Simulation summary

amorphous indium gallium zinc oxide with an atomic ratio of In:Ga:Zn = 1:3:6, O atom (bonded to 1 Ga and 3 Zn; 3.33 Å from the defect) at an O vacancy holding one H (charge +1; as H on metal; the missing O was bonded to 2 Ga and 2 Zn; nearest metals Zn at 1.8 Å, Ga at 1.9 Å, Ga at 2.4 Å, Zn at 2.4 Å and Ga at 3.5 Å) / HSE06 on r2SCAN geometries (remark: such values missed their lab check; a learned potential made the glass) / electric quadrupole coupling constant C_Q of the O-17 nucleus -2.68 MHz
amorphous indium gallium zinc oxide with an atomic ratio of In:Ga:Zn = 1:3:2, O atom (bonded to 2 In and 1 Ga; 3.22 Å from the defect) at an O vacancy with one H 2.5 Å away (charge -1; as H on metal; the missing O was bonded to 2 In, 1 Ga and 1 Zn; the metals nearest to the vacant site are In at 1.8 Å, In at 1.9 Å, Ga at 2.3 Å, Zn at 2.5 Å and Zn at 3.7 Å) / r²SCAN (remark: such values missed their lab check; a learned potential made the glass; metals trap two of the electrons, and in HSE06 such forms are almost never as stable as charge +1) / electric quadrupole coupling constant C_Q of the O-17 nucleus 3.14 MHz / EFG tensor asymmetry 0.41
amorphous GaZnO_x (Ga/Zn = 1/1), O atom (bonded to 1 Ga and 3 Zn at 1.84 to 2.15 Å), melt-quench model no. 3, without defects / LAK on r2SCAN geometries (remark: such values missed their lab check; a learned potential made the glass) / electric quadrupole coupling constant C_Q of the O-17 nucleus -2.92 MHz
amorphous InZnO_x (In/Zn = 2/1), O atom (bonded to 2 In and 1 Zn at 1.97 to 2.14 Å), melt-quench model no. 6, without defects / r2SCAN with semicore states (remark: such values missed their lab check; a learned potential made the glass) / electric quadrupole coupling constant C_Q of the O-17 nucleus 2.89 MHz
amorphous InZnO_x (In/Zn = 1/5), O atom (bonded to 1 In and 3 Zn; 2.91 Å from the defect) at interstitial H (charge -1; as a hydroxyl; nearest metals Zn at 2.4 Å, Zn at 2.5 Å, Zn at 2.7 Å, Zn at 2.8 Å and Zn at 2.8 Å) / HSE06 on r2SCAN geometries (remark: such values missed their lab check; a learned potential made the glass; it may ionize in a larger cell; metals trap two of the electrons, and in HSE06 such forms are almost never as stable as charge +1) / electric quadrupole coupling constant C_Q of the O-17 nucleus -2.49 MHz
amorphous InGaO_x (In/Ga = 1/5), O atom (bonded to 1 In and 2 Ga at 1.83 to 2.14 Å) (the lower in coupling of 2 such), melt-quench model no. 5, without defects / r2SCAN with semicore states (remark: such values missed their lab check; a learned potential made the glass) / electric quadrupole coupling constant C_Q of the O-17 nucleus 4.12 MHz
amorphous indium gallium zinc oxide with an atomic ratio of In:Ga:Zn = 3:1:1, O atom (bonded to 2 In and 2 Ga; 3.14 Å from the defect) at an O vacancy (charge +2; the missing O was bonded to 1 In, 1 Ga and 1 Zn; nearest metals In at 2.1 Å, Ga at 2.1 Å, Zn at 2.4 Å, In at 3.2 Å and Ga at 3.3 Å) / HSE06 on r2SCAN geometries (remark: such values missed their lab check; a learned potential made the glass) / electric quadrupole coupling constant C_Q of the O-17 nucleus -2.09 MHz
amorphous In-Zn oxide (In:Zn = 1:3), O atom (bonded to 2 In and 2 Zn at 1.95 to 2.18 Å), defect-free, quenched sample 7 / LAK on r2SCAN geometries (remark: such values missed their lab check; a learned potential made the glass) / electric quadrupole coupling constant C_Q of the O-17 nucleus 3.44 MHz
amorphous InGaO_x (In/Ga = 1/2), O atom (bonded to 3 In and 1 Ga; 2.70 Å from the defect) at interstitial H (charge -1; as H on metal; nearest metals Ga at 1.7 Å, In at 1.9 Å, In at 2.4 Å, Ga at 2.9 Å and Ga at 3.4 Å) / r²SCAN (remark: such values missed their lab check; a learned potential made the glass; usually not the lowest form at this charge) / electric quadrupole coupling constant C_Q of the O-17 nucleus -2.10 MHz / EFG tensor asymmetry 0.80
amorphous indium gallium zinc oxide with an atomic ratio of In:Ga:Zn = 2:1:2, O atom (bonded to 2 In and 1 Ga; 2.90 Å from the defect) at interstitial H (charge -1; as H on metal; nearest metals Zn at 1.7 Å, Zn at 1.8 Å, In at 3.0 Å, Ga at 3.0 Å and In at 3.2 Å) / r²SCAN (remark: such values missed their lab check; a learned potential made the glass; usually not the lowest form at this charge) / electric quadrupole coupling constant C_Q of the O-17 nucleus 4.71 MHz / EFG tensor asymmetry 0.33
amorphous GaZnO_x (Ga/Zn = 2/1), O atom (bonded to 3 Ga; 3.68 Å from the defect) at interstitial H (charge +1; as a hydroxyl; nearest metals Ga at 2.5 Å, Zn at 2.6 Å, Ga at 3.2 Å, Zn at 3.3 Å and Ga at 3.3 Å) / HSE06 on r2SCAN geometries (remark: such values missed their lab check; a learned potential made the glass; includes a lasting rearrangement of the glass) / electric quadrupole coupling constant C_Q of the O-17 nucleus 6.47 MHz
amorphous In-Ga-Zn oxide (In:Ga:Zn = 5:1:3), O atom (bonded to 2 In and 2 Zn at 2.04 to 2.14 Å), defect-free, quenched sample 6 / r2SCAN with semicore states (remark: such values missed their lab check; a learned potential made the glass) / electric quadrupole coupling constant C_Q of the O-17 nucleus 4.43 MHz